DFT results

Compound & Space group & Case & Functional & Remark & Result \\
\hline
Ni2AgCuIn8 & P422 & Au substituting for Ni (site 2 of 2), 1 in 4 & GGA-PBEsol & - & near-Fermi-level density of states (DOS, window half-width ≈ 0.4 eV) 0.424 states/eV per atom \\
HfPd6In & P4/mmm & - & SOGGA & doubtful: the average over energy may be far from the value at the Fermi level itself, and can even change the other way & near-Fermi-level density of states (DOS, window half-width ≈ 0.4 eV) 0.493 states/eV per atom \\
Ba2LaRhO6 & Fm-3m & Cl_O center, 1 out of 18 & HSE & doubtful: the cell isn't fully relaxed & near-Fermi-level density of states (DOS, window half-width ≈ 0.4 eV) 0.010 states/eV per atom; cell spin magnetic moment 5 μB; largest on-site spin moment 1.114 μB \\
Y4CS2 & Cmmm & - & SCAN & - & near-Fermi-level density of states (DOS, window half-width ≈ 0.4 eV) 0.462 states/eV per atom \\
Hf5Co2Au & I4/mcm & Cu_Au center, 1 out of 4 & HSE & - & near-Fermi-level density of states (DOS, window half-width ≈ 0.4 eV) 0.628 states/eV per atom \\
IrAl3 & P6_3/mmc & Co_Al center (11-fold site), dopant: Co, 4.17% & GGA-PBEsol & - & near-Fermi-level density of states (DOS, window half-width ≈ 0.4 eV) 0.221 states/eV per atom \\
SrMgNiGa & R3m & Zr substituting for Sr, 1 in 8 & GAM & - & near-Fermi-level density of states (DOS, window half-width ≈ 0.4 eV) 0.698 states/eV per atom \\
ordered Sr0.5Ca0.5IrSi & P4mm & neutral Ir_Si center (site 2 of 2), calculated in a cell of 24 atoms & HISS & - & near-Fermi-level density of states (DOS, window half-width ≈ 0.4 eV) 0.375 states/eV per atom \\
Y2Rh3Cu & R-3m & Ag_Cu center, 1 out of 4 & GGA-PBEsol & - & near-Fermi-level density of states (DOS, window half-width ≈ 0.4 eV) 0.754 states/eV per atom \\
BaAgAlGe2 & I-4m2 & neutral Ge_Al center, calculated in a cell of 25 atoms & r²SCAN & - & near-Fermi-level density of states (DOS, window half-width ≈ 0.4 eV) 0.322 states/eV per atom \\
HfIn2 & I4_1/amd & - & GGA-PBEsol & - & near-Fermi-level density of states (DOS, window half-width ≈ 0.4 eV) 0.384 states/eV per atom; Hill-averaged shear modulus GH 47.63 GPa; VRH Young's modulus 122.5 GPa; C11 145.7 GPa; C12 73.61 GPa; C13 66.73 GPa \\
Ca3TlN & Pm-3m & Na_Ca center, 1 out of 24 & r²SCAN & doubtful & near-Fermi-level density of states (DOS, window half-width ≈ 0.4 eV) 0.621 states/eV per atom \\
NiPtSi4 & P4/mmm & - & GGA-PBEsol & - & near-Fermi-level density of states (DOS, window half-width ≈ 0.4 eV) 0.297 states/eV per atom; NiSi2–PtSi2 mixing energy (Fm-3m endmembers as reference) 27.57 meV/atom \\
ordered Hf0.5Ti0.5Ni2 & F-43m & Cu_Ni center, 1 out of 16 & r2SCAN+rVV10 & - & near-Fermi-level density of states (DOS, window half-width ≈ 0.4 eV) 0.977 states/eV per atom \\
TaW3S5Se3 & P1 & neutral v_Se center (site 1 of 3), calculated in a cell of 24 atoms & rVV10 & - & near-Fermi-level density of states (DOS, window half-width ≈ 0.4 eV) 0.347 states/eV per atom \\
BaPt3Cu2 & P6/mmm & La_Ba center, 1 out of 6 & GGA-PBEsol & - & near-Fermi-level density of states (DOS, window half-width ≈ 0.4 eV) 0.490 states/eV per atom \\
NpAl4 & Imma & In substituting for Al (11-fold site), 6.25% In & HSE & not the ground state & near-Fermi-level density of states (DOS, window half-width ≈ 0.4 eV) 0.299 states/eV per atom; spin polarisation in the vicinity of the Fermi level -1.03 %; cell spin magnetic moment 16.19 μB; largest on-site spin moment 3.625 μB \\
Sc3Co2Zn3 & P31m & In_Zn center, 1 out of 9 & r2SCAN-L & - & near-Fermi-level density of states (DOS, window half-width ≈ 0.4 eV) 0.809 states/eV per atom \\
Nb4MoCN4 & P3m1 & neutral v_Mo center, calculated in a cell of 40 atoms & r2SCAN+D3(BJ)-ATM+SOC & - & near-Fermi-level density of states (DOS, window half-width ≈ 0.4 eV) 0.282 states/eV per atom \\
Sc2CoSi2 & C2/m & Bi_Si center (next to 1 Co, 7 Sc and 1 Si), dopant: Bi, 8.33% & HSE & - & near-Fermi-level density of states (DOS, window half-width ≈ 0.4 eV) 0.438 states/eV per atom \\
Sc2IrAg & P4/mmm & Pt_Ag center, 1 out of 8 & HSE12s & - & near-Fermi-level density of states (DOS, window half-width ≈ 0.4 eV) 0.438 states/eV per atom \\
Ti2NbTa2C5 & R-3m & neutral v_Ti center, calculated in a cell of 40 atoms & HSE & - & near-Fermi-level density of states (DOS, window half-width ≈ 0.4 eV) 0.209 states/eV per atom \\
Ni2CuAl2 & R3m & neutral Cu vacancy, 35-atom cell & HSE & - & near-Fermi-level density of states (DOS, window half-width ≈ 0.4 eV) 0.333 states/eV per atom \\
In3Ga3AsSb5 & Cm & - & GGA-PBEsol & - & near-Fermi-level density of states (DOS, window half-width ≈ 0.4 eV) 0.084 states/eV per atom \\
Ta3Nb2Te4 & Cm & - & HSE & - & near-Fermi-level density of states (DOS, window half-width ≈ 0.4 eV) 0.433 states/eV per atom \\
NbMo3Se6Te2 & P3m1 & - & HSE03 & - & near-Fermi-level density of states (DOS, window half-width ≈ 0.4 eV) 0.227 states/eV per atom \\
orthorhombic PtSi & Pnma & Li substituting for Pt, 1 in 16 & r2SCAN+SOC & - & near-Fermi-level density of states (DOS, window half-width ≈ 0.4 eV) 0.242 states/eV per atom \\
phi-AgIn2 & I4/mcm & Zr substituting for In, 1 in 16 & r²SCAN & - & near-Fermi-level density of states (DOS, window half-width ≈ 0.4 eV) 0.416 states/eV per atom \\
Hf3Ti4TaN8 & R-3m & neutral v_Ti center (site 2 of 2), calculated in a cell of 32 atoms & HSE & - & near-Fermi-level density of states (DOS, window half-width ≈ 0.4 eV) 0.267 states/eV per atom \\
CaF2-type NiSi2 & - & Sc_Ni center, 1 out of 8 & GGA-PBEsol & - & near-Fermi-level density of states (DOS, window half-width ≈ 0.4 eV) 0.334 states/eV per atom \\
IrCo9 & P-6m2 & - & GGA-PBEsol & - & near-Fermi-level density of states (DOS, window half-width ≈ 0.4 eV) 1.066 states/eV per atom; spin polarisation in the vicinity of the Fermi level -31.85 %; largest on-site spin moment 1.661 μB \\
Ca2Pd3AuSi4 & P-4m2 & - & rVV10 & - & near-Fermi-level density of states (DOS, window half-width ≈ 0.4 eV) 0.480 states/eV per atom \\